First-principles data

## AgAlS2 in P3m1, P substituting for S (6-fold site), 5.56% P
PBE+rVV10L results
remark: doubtful: the moment doesn't fit the electron count, so bands are partly filled on this k-mesh
total spin magnetic moment of the cell: 0.777 Bohr magnetons
largest on-site spin moment: 0.128 Bohr magnetons

## rock salt cesium chloride in Fm3̄m, Se_{Cl}, substituted fraction x = 1/16
PW91 results
total spin magnetic moment of the cell: 1 Bohr magnetons
largest on-site spin moment: 0.488 Bohr magnetons

## silica in C2, N_{O} (site 5 of 5), substituted fraction x = 1/24
WC results
total spin magnetic moment of the cell: 1 Bohr magnetons
largest on-site spin moment: 0.701 Bohr magnetons

## AlInSe₂ in Cm, Zn_{Al} (site 3 of 3), 16.7% Zn-doped
PBE+D3(BJ) results
remark: doubtful: the moment doesn't fit the electron count, so bands are partly filled on this k-mesh
total spin magnetic moment of the cell: 0.832 Bohr magnetons
largest on-site spin moment: 0.083 Bohr magnetons

## Mo₂SSe₃ in P3m1, neutral V_{Mo} (next to 3 S and 3 Se), cell size N_atoms = 24
optB86b-vdW results
total spin magnetic moment of the cell: 0.009 Bohr magnetons
largest on-site spin moment: 0.002 Bohr magnetons

## PbZnS2 in P63mc, neutral Pb-on-S antisite (4-fold site), 32-atom cell
rev-vdW-DF2 results
remark: doubtful
total spin magnetic moment of the cell: 0.220 Bohr magnetons
largest on-site spin moment: 0.058 Bohr magnetons

## ZnGaAlO₄ in Imma, Au_{Zn}, substituted fraction x = 1/4
DFT (r2SCAN) results
total spin magnetic moment of the cell: 1 Bohr magnetons
largest on-site spin moment: 0.407 Bohr magnetons

## willemite-II Si3N4 in I-43d, neutral Si vacancy, 28-atom cell
DFT (PBEsol) results
total spin magnetic moment of the cell: 4 Bohr magnetons

## manganese(II,III) oxide in I4₁/amd, Cu_{Mn} (site 1 of 2), substituted fraction x = 1/12
DFT (r2SCAN) results
remark: not the ground state
total spin magnetic moment of the cell: 46 Bohr magnetons
largest on-site spin moment: 4.386 Bohr magnetons

## cubic perovskite KMnF3 in Pm-3m, Al substituting for Mn, 1 in 8
DFT (PBE) results
remark: doubtful: the moment doesn't fit the electron count, so bands are partly filled on this k-mesh
total spin magnetic moment of the cell: 4.522 Bohr magnetons
largest on-site spin moment: 4.474 Bohr magnetons

## thallium bismuth sulfide in R3̄m, neutral Bi_{Tl}, cell size N_atoms = 28
revPBE results
remark: doubtful
total spin magnetic moment of the cell: 0.249 Bohr magnetons
largest on-site spin moment: 0.040 Bohr magnetons

## aluminum oxychloride in Pmmn, P_{O}, substituted fraction x = 1/8
rev-vdW-DF2 results
total spin magnetic moment of the cell: 0.999 Bohr magnetons
largest on-site spin moment: 0.291 Bohr magnetons

## Ru₄GeSi₃ in R3, neutral Ru_{Ge}, cell size N_atoms = 32
DFT (PBE) results
total spin magnetic moment of the cell: 0.002 Bohr magnetons
largest on-site spin moment: 0.001 Bohr magnetons

## Cd₅S₂SeTe₂ in Cm, neutral Liᵢ, cell size N_atoms = 30
r2SCAN+D4 results
remark: doubtful: the moment doesn't fit the electron count, so bands are partly filled on this k-mesh
total spin magnetic moment of the cell: 0.555 Bohr magnetons
largest on-site spin moment: 0.029 Bohr magnetons

## CaCrO4 in I41/amd, neutral Ca vacancy, 36-atom cell
r2SCAN+rVV10 results
remark: doubtful: the moment doesn't fit the electron count, so bands are partly filled on this k-mesh
total spin magnetic moment of the cell: 1.238 Bohr magnetons
largest on-site spin moment: 0.121 Bohr magnetons

## lithium hexafluoroferrate in P3̄1m, neutral V_{Li} (site 1 of 2), cell size N_atoms = 30
DFT-LDA results
total spin magnetic moment of the cell: 14 Bohr magnetons
largest on-site spin moment: 3.794 Bohr magnetons